DFT results

orthorhombic PtYbGe (space group Pnma)
functional: r2SCAN, harmonic
ratio of upper to lower edge energy of the lowest-energy phonon gap with the r2SCAN meta-GGA (taken as 1 if gapless): 1.09
upper limit of the r2SCAN phonon spectrum: 214 cm-1
r2SCAN frequency of the lowest optical mode at Γ (negative values denote imaginary frequencies): 67 cm-1
centroid of the Ge-projected phonon DOS calculated with r2SCAN: 164 cm-1
r2SCAN rms vibrational amplitude of Ge per Cartesian direction at 298 K: 0.083 Å
r2SCAN rms vibrational amplitude of Ge per Cartesian direction at 0 K: 0.0407 Å